Computed values

Mg$_3$Ag$_2$Ga$_4$Al$_2$ [P$\bar{3}$m1], point defect V$_{\mathrm{Ga}}^{×}$ (10-fold site), 44-atom cell, chemical potentials of the pure elements | DFT-r2SCAN (remark: doubtful) | formation energy: 0.07 eV
Mg3Pd2Ag3 [P-62m], neutral H interstitial, 24-atom cell, from the pure elements | DFT-PBEsol | formation energy: 0.05 eV